Relaxed structures from a DFT study of Zn on Ga's site next to interstitial H in InGaAs2 (P-4m2); In and Ga in alternate (001) planes (the real alloy is mostly random)

They can include metastable forms, forms that only their symmetry keeps from distorting, and reference structures, such as a clean host or a free molecule. Many lattices were held, and may come from another functional. Learned potentials proposed many of the starting structures, and made any amorphous part.

A supercell with the defect (108 As, 53 Ga, 1 H, 54 In and 1 Zn atoms), relaxed in r2SCAN:
217
Lattice="12.459 -12.459 0 12.459 12.459 0 0 0 17.7673" pbc="T T T"
In 4.156 -4.152 0
In 12.459 -4.145 0.005
In 16.615 -4.147 -0.001
In 4.186 -0.005 0.009
In 4.186 4.166 0.007
In 12.459 8.304 0.005
As 12.064 -10.38 1.377
As 8.3 -6.221 1.608
As 12.469 -6.213 1.631
As 16.623 -6.218 1.611
As 4.164 -2.081 1.612
As 8.309 -2.072 1.608
As 12.459 -2.068 1.609
As 16.61 -2.071 1.607
As 20.758 -2.078 1.608
As 4.267 2.082 1.57
As 8.362 2.079 1.598
As 12.466 2.08 1.603
As 16.575 2.079 1.599
As 20.658 2.08 1.588
As 8.309 6.231 1.608
As 12.459 6.228 1.609
As 16.61 6.231 1.608
As 12.468 10.371 1.632
H 13.239 -10.377 2.347
Ga 6.299 2.074 2.934
Ga 10.373 -6.234 2.962
Ga 14.561 -6.22 2.981
Ga 2.102 -2.09 2.982
Ga 6.238 -2.073 2.969
Ga 10.384 -2.077 2.963
Ga 14.535 -2.068 2.964
Ga 18.682 -2.079 2.965
Ga 22.831 -2.077 2.961
Ga 10.409 2.074 2.965
Ga 14.522 2.073 2.964
Ga 18.623 2.074 2.967
Ga 22.661 2.074 2.991
Ga 6.238 6.221 2.969
Ga 10.384 6.225 2.963
Ga 14.535 6.216 2.964
Ga 18.683 6.227 2.965
Zn 2.565 2.079 3.254
As 10.373 -8.307 4.323
As 14.542 -8.271 4.33
As 6.231 -4.154 4.317
As 10.382 -4.156 4.316
As 18.69 -4.155 4.317
As 14.537 -4.137 4.318
As 2.082 -0.035 4.328
As 6.233 0.006 4.317
As 10.386 -0.002 4.319
As 14.532 0.003 4.32
As 18.678 -0.002 4.32
As 22.832 -0.001 4.323
As 6.233 4.144 4.316
As 14.532 4.146 4.319
As 10.386 4.152 4.319
As 18.678 4.152 4.32
As 10.382 8.306 4.316
As 14.537 8.287 4.318
In 12.473 -8.309 5.921
In 16.612 -8.271 5.936
In 4.154 -4.154 5.925
In 12.46 -4.153 5.924
In 8.306 -4.15 5.926
In 16.614 -4.146 5.925
In 0.014 0.009 5.92
In 4.151 -0.029 5.934
In 8.305 0.002 5.924
In 12.458 0 5.929
In 16.605 0 5.931
In 20.755 -0.001 5.932
In 8.305 4.156 5.924
In 12.458 4.158 5.929
In 16.605 4.158 5.93
In 20.755 4.16 5.932
In 8.306 8.308 5.926
In 12.46 8.311 5.923
As 12.46 -10.38 7.532
As 8.302 -6.223 7.536
As 12.452 -6.23 7.53
As 16.621 -6.209 7.549
As 4.162 -2.09 7.547
As 8.308 -2.074 7.534
As 12.459 -2.077 7.532
As 16.61 -2.074 7.537
As 20.762 -2.077 7.536
As 4.155 2.079 7.514
As 8.306 2.079 7.531
As 12.458 2.079 7.532
As 16.609 2.079 7.533
As 20.762 2.079 7.533
As 8.308 6.232 7.534
As 12.459 6.235 7.532
As 16.61 6.232 7.536
As 12.452 10.389 7.529
Ga 10.382 -6.231 8.886
Ga 14.531 -6.232 8.882
Ga 6.236 -2.084 8.892
Ga 10.384 -2.08 8.885
Ga 14.533 -2.081 8.886
Ga 18.686 -2.079 8.887
Ga 2.086 2.074 8.877
Ga 6.224 2.074 8.877
Ga 10.381 2.074 8.883
Ga 14.533 2.074 8.885
Ga 18.685 2.074 8.885
Ga 22.842 2.073 8.883
Ga 6.236 6.231 8.893
Ga 10.384 6.227 8.884
Ga 14.533 6.228 8.885
Ga 18.686 6.226 8.886
Ga 10.382 10.378 8.885
Ga 14.531 10.38 8.882
As 10.383 -8.308 10.237
As 14.537 -8.309 10.236
As 6.227 -4.158 10.24
As 10.384 -4.155 10.238
As 14.533 -4.156 10.238
As 18.687 -4.152 10.24
As 2.078 -0.001 10.236
As 6.229 0 10.237
As 10.383 -0.002 10.237
As 14.534 -0.002 10.237
As 18.686 -0.001 10.238
As 22.842 -0.002 10.237
As 6.23 4.15 10.237
As 10.383 4.151 10.237
As 14.534 4.152 10.237
As 18.686 4.151 10.238
As 10.385 8.305 10.237
As 14.533 8.306 10.237
In 8.305 -8.303 11.84
In 12.46 -8.302 11.842
In 12.46 -4.153 11.847
In 16.609 -4.153 11.843
In 4.148 -4.147 11.842
In 8.305 -4.147 11.835
In 0.002 0.001 11.842
In 4.153 0.003 11.843
In 8.306 0.003 11.842
In 12.458 0.002 11.844
In 16.609 0.002 11.844
In 20.763 0.002 11.84
In 4.153 4.155 11.843
In 8.307 4.154 11.842
In 12.458 4.156 11.844
In 16.609 4.158 11.844
In 8.307 8.305 11.835
In 12.46 8.312 11.846
As 8.294 -6.221 13.44
As 8.312 -2.076 13.446
As 16.606 -2.077 13.449
As 20.753 -2.08 13.439
As 8.307 2.078 13.45
As 16.607 2.08 13.449
As 20.759 2.079 13.448
As 8.313 6.234 13.446
As 16.606 6.236 13.449
As 12.459 -10.38 13.452
As 12.459 -6.23 13.455
As 16.613 -6.228 13.452
As 4.154 -2.074 13.452
As 12.459 -2.076 13.451
As 4.152 2.079 13.454
As 12.458 2.079 13.45
As 12.459 6.235 13.45
As 12.459 10.387 13.455
Ga 10.366 -6.218 14.786
Ga 14.54 -6.233 14.808
Ga 2.081 -2.079 14.808
Ga 6.238 -2.082 14.797
Ga 10.385 -2.079 14.803
Ga 14.532 -2.082 14.804
Ga 18.681 -2.083 14.799
Ga 2.074 2.074 14.807
Ga 6.233 2.073 14.804
Ga 10.383 2.074 14.803
Ga 14.533 2.074 14.804
Ga 18.682 2.074 14.801
Ga 22.837 2.074 14.794
Ga 6.238 6.23 14.796
Ga 10.385 6.227 14.803
Ga 14.532 6.229 14.804
Ga 18.681 6.231 14.8
Ga 10.367 10.367 14.786
As 10.351 -8.292 16.132
As 6.241 -0.009 16.148
As 22.811 -0.017 16.133
As 6.241 4.159 16.147
As 14.558 -8.31 16.167
As 6.23 -4.154 16.157
As 10.383 -4.154 16.159
As 14.535 -4.155 16.162
As 18.689 -4.154 16.157
As 2.1 0 16.167
As 10.386 -0.003 16.154
As 14.531 -0.004 16.155
As 18.676 -0.004 16.151
As 10.386 4.152 16.154
As 14.532 4.153 16.156
As 18.675 4.154 16.151
As 10.383 8.304 16.159
As 14.536 8.305 16.162
In 12.442 -8.204 17.703
In 12.444 12.362 17.704
In 8.305 -4.145 17.764
In 8.312 0 17.762
In 12.458 0.003 17.764
In 16.604 0 17.763
In 20.744 -0.011 17.76
In 8.313 4.159 17.762
In 12.458 4.157 17.764
In 16.604 4.16 17.764
In 20.744 4.171 17.761
In 8.306 8.304 17.764
